Calculated properties

With LAK on r2SCAN geometries, we obtain for an In atom (bonded to 5 O; to 6 O without the defect; 3.77 Å from the defect) at interstitial H (charge -1; as a hydroxyl; nearest metals Ga at 2.4 Å, Ga at 2.6 Å, Zn at 2.6 Å, In at 2.7 Å and In at 2.8 Å) in amorphous 5:1:3 indium-gallium-zinc oxide (remark: such values missed their lab check, which had only other elements; a learned potential made the glass; it may ionize in a larger cell; metals trap two of the electrons, and in HSE06 such forms are almost never as stable as charge +1; includes a lasting rearrangement of the glass; the sign means little, as η is near 1) a ¹¹⁵In quadrupolar coupling constant C_Q of -178 MHz.

Calculations on gaseous AcOnBu (name: butyl acetate) with ωB97M-V//ωB97X-D3(BJ) yield a vertical IP of 10.24 eV.

With r2SCAN with semicore states, we obtain for an O atom (bonded to 1 In, 1 Ga and 1 Zn at 1.87 to 2.12 Å) in amorphous 1:3:6 indium-gallium-zinc oxide (defect-free, quenched sample 1) (remark: such values missed their lab check; a learned potential made the glass) a ¹⁷O NMR quadrupolar coupling parameter C_Q of 4.53 MHz.

With TASK, we obtain for V_O with 2 added H near the a-Al2O3/a-InGaZnO4 interface (0.4 Å into the amorphous Al2O3 from interface 2) (remark: one site in one model; one charge is only metastable; the same calculation in HSE06 missed its lab check) a trap energy ET − EV for the +2/+1 transition, with respect to the a-InGaZnO4 valence band of 4.33 eV and a trap energy ET − EV for the +2/0 transition, with respect to the a-InGaZnO4 valence band of 2.64 eV.

With r2SCAN, we obtain for cubic InP (space group #216) (in biaxial tension in (100), equal strains in the plane, free along its normal) a minimum acoustic tensor eigenvalue ρv² under 20% biaxial strain of 5.3 GPa.

Calculations on *CH3CH2CH2 → *CH3CHCH2 + *H on CoSi2(111) (Si-terminated) with r2SCAN+rVV10//rev-vdW-DF2 (remark: the same calculation in rev-vdW-DF2 missed its lab check) yield an activation energy from the adsorbed reactant of 1.14 eV.

With LAK on r2SCAN geometries, we obtain for a Zn atom (bonded to 5 O; to 4 O without the defect; 2.62 Å from the defect) at interstitial H (charge -1; as a hydroxyl; nearest metals Ga at 2.3 Å, Ga at 2.4 Å, Zn at 2.6 Å, Zn at 2.6 Å and Zn at 2.6 Å) in amorphous 2:1:1 indium-gallium-zinc oxide (remark: such values missed their lab check; a learned potential made the glass; it may ionize in a larger cell; metals trap two of the electrons, and in HSE06 such forms are almost never as stable as charge +1) a ⁶⁷Zn NMR quadrupolar coupling parameter C_Q of 16.3 MHz.

Calculations on a Sn-on-Si substitution adjacent to interstitial O in α-quartz O2Si (space group #154) (charge -2, atom: Si with 5 O at 1.68 to 1.81 Å, 1.8 Å from the defect) with PBEsol ΔSCF on r2SCAN geometries (remark: such values missed their lab check; the frozen core may make Si's shifts 10 to 20% too large) yield a ΔEB(Si 2p) relative to the perfect crystal of -2.78 eV.

Calculations on V_O–H complex near the a-HfO2/a-In3GaZn2O8 interface (0.5 Å into the amorphous In3GaZn2O8 from interface 1) with HSE06 (remark: one site in one model; the passivant doesn't stay bonded at the defect) yield a total spin moment in charge state +2 of 1 μB, a shortest bond distance from the H atom, to a neighbouring O, charge state +2 of 0.974 Å, an IAO atomic charge of H for the defect in charge state +2 of 0.36 e and a largest atomic Hirshfeld spin population, on Ga, charge state +2 of 0.30 μB.

Calculations on tetragonal (P42/nmc) Hf0.5Zr0.5O2 with P on 12.5% of the cation sites and compensating vacancies on 3.12% of the cation sites (stress-free, one quasi-random Zr14Hf13P4O64 cell) with PBEsol (remark: the same calculation in r2SCAN+rVV10 missed its lab check; the tetragonal cell is distorted, and is tetragonal only on average) yield an average low-frequency dielectric constant at constant strain of 28.6, a lowest principal static dielectric constant at constant strain of 21.3, a middle eigenvalue of the static dielectric tensor at fixed strain of 29.6 and a highest principal component of the static clamped-strain permittivity of 35.0.

With PBEsol, we obtain for the (122) twin boundary in C54 TiSi2 (with a the shortest axis and c the longest) (remark: not checked against measurements) a σGB (grain boundary energy) of 1.411 J/m^2.

Calculations on an ordered monolayer of the silanetriol C6H8O3Si (O-H* + R-Si(OH)3 → O-Si(OH)2R* + H2O, R = phenyl) on β-Si3N4(0001) surface bearing 6.0 OH and 6.0 NH per square nanometer (4 molecules per nm², 2 per cell) with BEEF-vdW on rev-vdW-DF2 geometries (remark: this kind of calculation missed its lab check; such changes were mostly too negative; the silanes aren't cross-linked) yield a coating-induced vacuum level shift without band bending of -2.49 eV.

With r2SCAN+rVV10, we obtain for the etch step F2(g) → F (on 1 Mg and 1 O) + F (on 1 Mg) (F2 breaking its F-F bond) on pristine MgO(100) (1.41 nm² cell) a ΔE_ZPE for forming the product from the separated reactants of 0.00 eV.

With RPBE ΔSCF on r2SCAN+rVV10 geometries, we obtain for a Ru atom (in C12H13Ru; bonded to 7 C, and to 2 Al and Ru of the surface) of reacted (benzene)(1,3-cyclohexadiene)ruthenium (split into C12H13Ru (on Al and Ru) and H (on Ru)) on clean RuAl(110) surface (coverage 1.00 per nm²) (remark: its lab check passed, but had no case like this; other products may be lower; less sure for a transition metal in a compound) a Ru 3d5/2 chemical shift referenced to the substrate's own Ru 3d5/2 line of 1.13 eV.

With LAK on r2SCAN geometries, we obtain for an O atom (bonded to 4 Zn; 3.21 Å from the defect) at an O vacancy holding one H (charge -1; as H on metal; the missing O was bonded to 4 Zn; nearest metals Zn at 1.8 Å, Zn at 1.8 Å, Zn at 2.2 Å, Zn at 2.7 Å and Zn at 3.3 Å) in amorphous GaZnO_x (Ga/Zn = 1/5) (remark: such values missed their lab check; a learned potential made the glass; metals trap two of the electrons, and in HSE06 such forms are almost never as stable as charge +1) a ¹⁷O NMR quadrupolar coupling parameter C_Q of -1.89 MHz.

Calculations on an O atom (bonded to 3 In; 3.71 Å from the defect) at interstitial H (charge -1; as a hydroxyl; nearest metals In at 2.6 Å, In at 2.7 Å, In at 3.0 Å, In at 3.2 Å and In at 3.2 Å) in amorphous In2O3 with LAK on r2SCAN geometries (remark: such values missed their lab check; a learned potential made the glass; it may ionize in a larger cell; metals trap two of the electrons, and in HSE06 such forms are almost never as stable as charge +1; includes a lasting rearrangement of the glass) yield a ¹⁷O NMR quadrupolar coupling parameter C_Q of 4.18 MHz.